an As vacancy near the interface of pseudomorphic In0.5Al0.5As on In0.5Ga0.5As(001), 5.1 Å into the In0.5Al0.5As from interface 1, at a site bonded to 2 Al + 2 In by HISS (remark: one site in one model; includes a wider rearrangement of the stack; the same calculation in HSE06 missed its lab check) → effective correlation energy U for defect charge q = -1 0.49 eV
interstitial H near the interface of Al2O3 on cation-terminated In0.5Ga0.5As(001), 0.4 Å into the amorphous Al2O3 from interface 1, the upper cation-terminated (001) face of In0.5Ga0.5As against Al2O3, bonded to 1 O at charge +1, bonded to 1 In at charge -1 by HISS (remark: one site in one model; includes a wider rearrangement of the stack; the H stays a proton, with its electrons on the stack's own atoms; not converged with the cell's size; a charge may be bound only by the small cell; the same calculation in HSE06 missed its lab check) → effective correlation energy U for defect charge q = 0 -0.88 eV
N replacing O near the interface of an amorphous Al$_2$O$_3$ layer on amorphous In$_3$GaZn$_2$O$_8$, a-In$_3$GaZn$_2$O$_8$ side, 0.1 Å from interface 1, local coordination 1 Al + 1 Ga + 1 In by TASK (remark: one site in one model; not converged with the cell's size; the same calculation in HSE06 missed its lab check) → effective correlation energy U for defect charge q = 0 0.30 eV
an N vacancy near the interface of SiO2 on the polar faces of Al0.25Ga0.75N, 5.8 Å into the Al0.25Ga0.75N from interface 2, the N face, (000-1), of Al0.25Ga0.75N against SiO2, at a site bonded to 2 Al + 2 Ga by DFT (r2SCAN) (remark: one site in one model; includes a wider rearrangement of the stack; the same calculation in HSE06 missed its lab check) → effective correlation energy U for defect charge q = +1 2.48 eV, effective correlation energy U for defect charge q = 0 0.27 eV
C vacancy near the SiO$_2$/4H-SiC(1$\bar{1}$00) interface, 4H-SiC, 0.2 Å in from interface 1, bonding 1 O + 3 Si by TASK (remark: one site in one model; the defect moves or rebonds away from this site; its rebonding leaves an atom further out short of a bond; the same calculation in HSE06 missed its lab check) → effective correlation energy U for defect charge q = +1 1.97 eV, effective correlation energy U for defect charge q = 0 2.55 eV
S_O defect near the amorphous HfO$_2$/1L WS$_2$ interface, at a depth of 6.0 Å in amorphous HfO$_2$ from interface 1, 3-fold coordinated by Hf by TASK (remark: one site in one model; the same calculation in HSE06 missed its lab check) → effective correlation energy U for defect charge q = +1 -1.32 eV
interstitially incorporated C close to where the SiO$_2$ film meets the Si(001) substrate in model 2, depth 1.3 Å in Si (interface 1), bonded to 3 Si in charge state +1 and to 3 Si in charge state -2 by DFT (r2SCAN) (remark: one site in one model; includes a wider rearrangement of the stack; the defect moves or rebonds away from this site; the same calculation in HSE06 missed its lab check) → effective correlation energy U for defect charge q = 0 1.27 eV
Al vacancy near the interface of pseudomorphic Al$_{0.25}$Ga$_{0.75}$N on GaN(0001), interface 1 (Ga-polar (0001) GaN vs Al$_{0.25}$Ga$_{0.75}$N), 4.2 Å into Al$_{0.25}$Ga$_{0.75}$N, 4 N nearest neighbours by DFT (r2SCAN) (remark: one site in one model; the defect moves or rebonds away from this site; the same calculation in HSE06 missed its lab check) → effective correlation energy U for defect charge q = +3 0.77 eV
vacant N site near the boundary between Al$_2$SiO$_5$ and GaN(0001), interface 2: N-polar GaN(000$\bar{1}$) against Al$_2$SiO$_5$, site 3.5 Å into GaN with 4 Ga neighbours by HISS (remark: one site in one model; the same calculation in HSE06 missed its lab check) → effective correlation energy U for defect charge q = 0 -0.47 eV
Si monovacancy near the interface between HfSiO$_4$ and Si(001), on the Si side, 8.6 Å from interface 1 (HfSiO$_4$ on the top (001) face of Si), site with 4 Si nearest neighbors by HISS (remark: one site in one model; a nearby site is lower; a lower state of another sort isn't counted; the same calculation in HSE06 missed its lab check) → effective correlation energy U for defect charge q = +1 0.61 eV
Ge monovacancy near the interface between Al$_2$O$_3$ and Ge(001), on the Ge side, 4.7 Å from interface 1 (Al$_2$O$_3$ on the top (001) face of Ge), site with 4 Ge nearest neighbors by TASK (remark: one site in one model; not converged with the cell's size; the same calculation in HSE06 missed its lab check) → effective correlation energy U for defect charge q = 0 0.49 eV, effective correlation energy U for defect charge q = -1 -0.15 eV, effective correlation energy U for defect charge q = -2 0.62 eV
N-on-O substitution close to the Al$_2$O$_3$/GaN(0001) heterointerface, interface 1: amorphous Al$_2$O$_3$ on the (0001) Ga-terminated face of GaN, site 1.1 Å into the Al$_2$O$_3$, bonded to 2 Al + 1 Ga by HISS (remark: one site in one model; includes a wider rearrangement of the stack; not converged with the cell's size; the same calculation in HSE06 missed its lab check) → effective correlation energy U for defect charge q = +4 0.80 eV
N replacing O near the interface of an amorphous HfO$_2$ layer on amorphous InGaZn$_4$O$_7$, a-InGaZn$_4$O$_7$ side, 1.9 Å from interface 2, local coordination 1 Ga + 1 In + 2 Zn by HISS (remark: one site in one model; includes a wider rearrangement of the stack; not converged with the cell's size; the same calculation in HSE06 missed its lab check) → effective correlation energy U for defect charge q = +2 -1.67 eV, effective correlation energy U for defect charge q = +1 -0.56 eV, effective correlation energy U for defect charge q = 0 0.67 eV
C_i near the Al$_2$O$_3$/4H-SiC(0001) interface, 1.7 Å into the 4H-SiC from interface 2, the C face, (000-1), of 4H-SiC against Al2O3, bonded to 2 C at charge +2, bonded to 2 C + 1 Si at charge -2 by hybrid DFT (HSE06) (remark: one site in one model; includes a wider rearrangement of the stack; the defect moves or rebonds away from this site; not converged with the cell's size; this method missed its lab check) → effective correlation energy U for defect charge q = +1 -0.52 eV, effective correlation energy U for defect charge q = 0 0.81 eV, effective correlation energy U for defect charge q = -1 1.00 eV
Ga on the As sublattice near the interface of an Al$_{0.25}$Ga$_{0.75}$As film pseudomorphic to GaAs(001), distance from interface 1 into GaAs = 0.9 Å, 4 bonds to Ga by TASK (remark: one site in one model; not converged with the cell's size; the same calculation in HSE06 missed its lab check) → effective correlation energy U for defect charge q = +1 0.31 eV, effective correlation energy U for defect charge q = 0 0.37 eV, effective correlation energy U for defect charge q = -1 0.44 eV
self-trapped holes (a peroxide at charge +2) in amorphous In-Ga-Zn oxide (In:Ga:Zn = 2:3:1), on atoms within a few Å of an O site at the VBM, initially bonded to Ga (1.86 Å), Zn (1.88 Å) and In (2.06 Å) by HISS (remark: a learned potential made the glass; not checked against measurements, and a related check on crystals missed; a single hole may be bound too weakly; one site in one model; a lower form of another sort isn't counted) → U_eff -0.91 eV